Calculated properties

crystal & space group & method & result \\
\hline
LaAl2B28 & P1, No. 1 & r2SCAN shifted to the HSE06 gap & refractive index at 589 nm (at 50° from a) 2.99; refractive index at 589 nm (at 40° from a) 3.11; refractive index at 589 nm (at 25° from b) 3.43 \\
Cu2MgCr4S8 & R-3m, No. 166 & r2SCAN shifted to the HSE06 gap & refractive index at 589 nm (across c) 3.53; refractive index at 589 nm (along c) 3.65 \\
Mg2CoNb2O8 & C2/c, No. 15 & r2SCAN+U shifted to the HSE06 gap & refractive index at 589 nm (along b) 2.12; refractive index at 589 nm (at 38° from a) 2.14; refractive index at 589 nm (at 38° from c) 2.18 \\
Tb5O4(SeO3)2Cl3 & C2/m, No. 12 & r2SCAN shifted to the HSE06 gap & refractive index at 589 nm (at 27° from c) 1.87; refractive index at 589 nm (along b) 1.93; refractive index at 589 nm (at 27° from a) 1.98 \\
Li2BaPa2O7 & I4/mmm, No. 139 & r2SCAN shifted to the HSE06 gap+SOC & refractive index at 589 nm (across c) 1.94; refractive index at 589 nm (along c) 1.99 \\
CaMn3O5 & P21/m, No. 11 & r2SCAN+U shifted to the HSE06 gap & refractive index at 589 nm (along b) 1.24; refractive index at 589 nm (at 27° from c) 1.85; refractive index at 589 nm (at 43° from a) 2.64 \\
Tl3Ho2ScS6 & C2/m, No. 12 & r2SCAN+rVV10 shifted to the HSE06 gap & refractive index at 589 nm (along a) 2.82; refractive index at 589 nm (along b) 2.82; refractive index at 589 nm (perpendicular to the ab plane) 2.96 \\
NaIn2I3 & Immm, No. 71 & r2SCAN+rVV10 shifted to the HSE06 gap & refractive index at 589 nm (along a) 2.57; refractive index at 589 nm (along b) 2.87; refractive index at 589 nm (along c) 2.67 \\
Tl3USn2S6 & C2/m, No. 12 & r2SCAN+rVV10 shifted to the HSE06 gap & refractive index at 589 nm (along c) 3.50; refractive index at 589 nm (perpendicular to the bc plane) 3.67; refractive index at 589 nm (along b) 3.73 \\
C12H12N2S2 & P21/c, No. 14 & r2SCAN+rVV10 shifted to the HSE06 gap & refractive index at 589 nm (at 33° from c) 1.76; refractive index at 589 nm (along b) 1.91; refractive index at 589 nm (at 10° from a) 2.24 \\
Rb2PrErTe4 & P2/m, No. 10 & r2SCAN+rVV10 shifted to the HSE06 gap & refractive index at 589 nm (perpendicular to the ab plane) 2.60; refractive index at 589 nm (along b) 2.92; refractive index at 589 nm (along a) 2.92 \\
Cs3KNa2As2 & P3m1, No. 156 & r2SCAN+rVV10 shifted to the HSE06 gap & refractive index at 589 nm (across c) 3.19; refractive index at 589 nm (along c) 3.16 \\